Formula; Space group; Functional; Remark; Result; measured
monoclinic Tl2Cu2NpS4; C2/m; DFT-r2SCAN; -; "highest phonon frequency 301 cm-1; mean phonon frequency 144 cm-1; Debye temperature of the mean phonon frequency 275 K; widest phonon gap 53 cm-1; zero point energy 26.7 meV/atom; isochoric specific heat at 298 K 0.236 J/(g K)"; -
orthorhombic Mn2Ir; Cmcm; DFT-r2SCAN; -; "highest phonon frequency 271 cm-1; mean phonon frequency 178 cm-1; Debye temperature of the mean phonon frequency 341 K; widest phonon gap 0 cm-1; zero point energy 33.0 meV/atom; isochoric specific heat at 298 K 0.232 J/(g K)"; -
Ag2HgSiSe3S; Cm; r2SCAN+rVV10; -; "highest phonon frequency 530 cm-1; highest longitudinal phonon frequency at gamma 530 cm-1; mean phonon frequency 157 cm-1; Debye temperature of the mean phonon frequency 302 K; widest phonon gap 108 cm-1; zero point energy 29.3 meV/atom"; -
monoclinic LaCuS2; P21/c; DFT-r2SCAN; -; "highest phonon frequency 311 cm-1; highest longitudinal phonon frequency at gamma 311 cm-1; mean phonon frequency 170 cm-1; Debye temperature of the mean phonon frequency 325 K; widest phonon gap 15 cm-1; zero point energy 31.6 meV/atom"; -
cubic Rb2Cd2(SO4)3; P213; DFT-r2SCAN; -; "highest phonon frequency 1213 cm-1; highest longitudinal phonon frequency at gamma 1213 cm-1; mean phonon frequency 435 cm-1; Debye temperature of the mean phonon frequency 834 K; widest phonon gap 369 cm-1; zero point energy 80.9 meV/atom"; -
triclinic Cs3MnO3; P-1; r2SCAN+U; -; "highest phonon frequency 608 cm-1; highest longitudinal phonon frequency at gamma 602 cm-1; mean phonon frequency 203 cm-1; Debye temperature of the mean phonon frequency 389 K; widest phonon gap 51 cm-1; zero point energy 37.7 meV/atom"; -
tetragonal La3Ta2N6; I4/mmm; DFT-r2SCAN; -; "highest phonon frequency 889 cm-1; mean phonon frequency 303 cm-1; Debye temperature of the mean phonon frequency 581 K; widest phonon gap 26 cm-1; zero point energy 56.3 meV/atom; isochoric specific heat at 298 K 0.258 J/(g K)"; -
monoclinic SrMgGe2O6; C2/c; DFT-r2SCAN; -; "highest phonon frequency 893 cm-1; highest longitudinal phonon frequency at gamma 871 cm-1; mean phonon frequency 384 cm-1; Debye temperature of the mean phonon frequency 737 K; widest phonon gap 156 cm-1; zero point energy 71.4 meV/atom"; -
orthorhombic CaMgSnO4; Imma; DFT-r2SCAN; -; "highest phonon frequency 701 cm-1; highest longitudinal phonon frequency at gamma 701 cm-1; mean phonon frequency 353 cm-1; Debye temperature of the mean phonon frequency 677 K; widest phonon gap 0 cm-1; zero point energy 65.6 meV/atom"; -
tetragonal Tl2CdSnS4; I-42m; r2SCAN+rVV10; -; "highest phonon frequency 366 cm-1; highest longitudinal phonon frequency at gamma 366 cm-1; mean phonon frequency 146 cm-1; Debye temperature of the mean phonon frequency 281 K; widest phonon gap 44 cm-1; zero point energy 27.2 meV/atom"; -
GeV4S8; F-43m; DFT-r2SCAN; may be too low, without LO-TO splitting; highest phonon frequency 434 cm-1; -
La3NiAlS7; P63; DFT-r2SCAN; -; "highest phonon frequency 490 cm-1; highest longitudinal phonon frequency at gamma 488 cm-1; mean phonon frequency 200 cm-1; Debye temperature of the mean phonon frequency 383 K; widest phonon gap 68 cm-1; zero point energy 37.2 meV/atom"; -
α-Sr2Cu(BO3)2; -; DFT-r2SCAN; -; "highest phonon frequency 1383 cm-1; highest longitudinal phonon frequency at gamma 1383 cm-1; mean phonon frequency 466 cm-1; Debye temperature of the mean phonon frequency 895 K; widest phonon gap 238 cm-1; zero point energy 86.7 meV/atom"; -
TiCu3; Pmmn; DFT-r2SCAN; -; "highest phonon frequency 281 cm-1; mean phonon frequency 179 cm-1; Debye temperature of the mean phonon frequency 344 K; widest phonon gap 13 cm-1; zero point energy 33.3 meV/atom; isochoric specific heat at 298 K 0.391 J/(g K)"; -
SmZrF7; P21; DFT-r2SCAN; -; "highest phonon frequency 636 cm-1; highest longitudinal phonon frequency at gamma 635 cm-1; mean phonon frequency 257 cm-1; Debye temperature of the mean phonon frequency 492 K; widest phonon gap 111 cm-1; zero point energy 47.7 meV/atom"; -
hexagonal PbS; P63mc; r2SCAN+rVV10; -; "highest phonon frequency 250 cm-1; mean phonon frequency 114 cm-1; Debye temperature of the mean phonon frequency 218 K; widest phonon gap 0 cm-1; zero point energy 21.2 meV/atom; isochoric specific heat at 298 K 0.202 J/(g K)"; PbS (cubic, Fm-3m): Debye temperature 227 K (single crystal)
rhombohedral ZrNb3O6; R-3; DFT-r2SCAN; -; "highest phonon frequency 789 cm-1; mean phonon frequency 360 cm-1; Debye temperature of the mean phonon frequency 690 K; widest phonon gap 16 cm-1; zero point energy 66.9 meV/atom; isochoric specific heat at 298 K 0.411 J/(g K)"; -
perovskite ZnGeO3; Pnma; DFT-r2SCAN; -; "highest phonon frequency 781 cm-1; highest longitudinal phonon frequency at gamma 781 cm-1; mean phonon frequency 376 cm-1; Debye temperature of the mean phonon frequency 721 K; widest phonon gap 0 cm-1; zero point energy 69.9 meV/atom"; -
Ag3Ni(PO4)2; C2/m; r2SCAN+U; "has imaginary modes; may be too low, without LO-TO splitting"; highest phonon frequency 1067 cm-1; -
orthorhombic Ag2TiSnS4; Pmn21; DFT-r2SCAN; -; "highest phonon frequency 453 cm-1; highest longitudinal phonon frequency at gamma 451 cm-1; mean phonon frequency 168 cm-1; Debye temperature of the mean phonon frequency 322 K; widest phonon gap 109 cm-1; zero point energy 31.2 meV/atom"; -
monoclinic Cs3NpO4(OH)2·3H2O; C2/c; DFT-r2SCAN; -; "highest phonon frequency 3716 cm-1; highest longitudinal phonon frequency at gamma 3716 cm-1; mean phonon frequency 800 cm-1; Debye temperature of the mean phonon frequency 1535 K; widest phonon gap 1255 cm-1; zero point energy 148.8 meV/atom"; -
hexagonal YInO3; P63cm; DFT-r2SCAN; -; "highest phonon frequency 650 cm-1; highest longitudinal phonon frequency at gamma 650 cm-1; mean phonon frequency 322 cm-1; Debye temperature of the mean phonon frequency 617 K; widest phonon gap 23 cm-1; zero point energy 59.8 meV/atom"; -
huntite-type TbAl3(BO3)4; -; DFT-r2SCAN; -; "highest phonon frequency 1469 cm-1; highest longitudinal phonon frequency at gamma 1469 cm-1; mean phonon frequency 585 cm-1; Debye temperature of the mean phonon frequency 1122 K; widest phonon gap 196 cm-1; zero point energy 108.7 meV/atom"; -
orthorhombic SrYCuTe2Se; Cmcm; r2SCAN+rVV10; -; "highest phonon frequency 214 cm-1; highest longitudinal phonon frequency at gamma 214 cm-1; mean phonon frequency 114 cm-1; Debye temperature of the mean phonon frequency 219 K; widest phonon gap 0 cm-1; zero point energy 21.3 meV/atom"; -
cubic PtS2; Fd-3m; DFT-r2SCAN; -; "highest phonon frequency 366 cm-1; mean phonon frequency 249 cm-1; Debye temperature of the mean phonon frequency 479 K; widest phonon gap 64 cm-1; zero point energy 46.4 meV/atom; isochoric specific heat at 298 K 0.252 J/(g K)"; -
TlInS2-III; -; DFT-r2SCAN; -; "highest phonon frequency 289 cm-1; mean phonon frequency 141 cm-1; Debye temperature of the mean phonon frequency 271 K; widest phonon gap 0 cm-1; zero point energy 26.3 meV/atom; isochoric specific heat at 298 K 0.247 J/(g K)"; -
orthorhombic Sr3CaSe4; Cmmm; r2SCAN+rVV10; -; "highest phonon frequency 230 cm-1; highest longitudinal phonon frequency at gamma 230 cm-1; mean phonon frequency 128 cm-1; Debye temperature of the mean phonon frequency 245 K; widest phonon gap 0 cm-1; zero point energy 23.7 meV/atom"; -
AgAuAl2O4; P-6m2; DFT-r2SCAN; -; "highest phonon frequency 818 cm-1; highest longitudinal phonon frequency at gamma 818 cm-1; mean phonon frequency 386 cm-1; Debye temperature of the mean phonon frequency 741 K; widest phonon gap 0 cm-1; zero point energy 71.8 meV/atom"; -
monoclinic GdScBr6; C2; r2SCAN+rVV10; -; "highest phonon frequency 278 cm-1; highest longitudinal phonon frequency at gamma 278 cm-1; mean phonon frequency 119 cm-1; Debye temperature of the mean phonon frequency 228 K; widest phonon gap 48 cm-1; zero point energy 22.1 meV/atom"; -
tetragonal Hf2NiRuSb2; I-42d; DFT-r2SCAN; -; "highest phonon frequency 254 cm-1; highest longitudinal phonon frequency at gamma 254 cm-1; mean phonon frequency 159 cm-1; Debye temperature of the mean phonon frequency 305 K; widest phonon gap 0 cm-1; zero point energy 29.6 meV/atom"; -
orthorhombic K2AsH; Cmcm; r2SCAN+rVV10; -; "highest phonon frequency 2019 cm-1; highest longitudinal phonon frequency at gamma 2019 cm-1; mean phonon frequency 306 cm-1; Debye temperature of the mean phonon frequency 587 K; widest phonon gap 1581 cm-1; zero point energy 56.9 meV/atom"; -
KTlCl4; I41/a; r2SCAN+rVV10; -; "highest phonon frequency 300 cm-1; highest longitudinal phonon frequency at gamma 300 cm-1; mean phonon frequency 131 cm-1; Debye temperature of the mean phonon frequency 251 K; widest phonon gap 88 cm-1; zero point energy 24.3 meV/atom"; -